Calculated properties

Pb<sub>2</sub>Pt<sub>3</sub>STe (R3m, no. 160), biaxial ε<sub>∥</sub> = -0.75%, (0001) plane by GGA-PBE -> ε<sub>zz</sub> (z normal to the (0001) plane) 0.757 %